Simulation summary

## Mg9InSn2 (P4/mmm, tetragonal)
r²SCAN results
electrons per atom (filled shells, Sn 5p): 4.2
band centre from the Fermi level (filled shells, Sn 5p): -2.75 eV